Simulation summary

| crystal | symmetry | system | theory | atomic volume [Å3/atom] |
|---|---|---|---|---|
| Sr₂CuN₂O₈ | C2/m, No. 12 | - | PBEsol | 12.8 |
| La₂Ni₄P₃ | I4̄m2, No. 119 | - | MACE-MPA-0 (machine-learned potential) | 16.5 |
| SnZnS₂ | P3m1, No. 156 | - | PET-MAD-S 1.6+D3(BJ) (machine-learned potential) | 23.7 |
| Co3Pt2Cu | C2/m | -2.25% biaxial strain in the (001) plane | PBEsol | 12.1 |
| ScPd₄ZnGa₂ | I4̄m2, No. 119 | - | PET-MAD-S 1.6 (machine-learned potential) | 15.1 |
| Ba₇Sb₃N₂ | I4/mmm, No. 139 | - | r²SCAN | 35.4 |
| Ag₂InAsTe₄ | I4̄, No. 82 | - | HSE06 | 34.1 |
| Sr₄As₂ClBr | Cmmm, No. 65 | P2/m configuration, 62% heteroatomic pairs | PET-MAD-S 1.6+D3(BJ) (machine-learned potential) | 30.4 |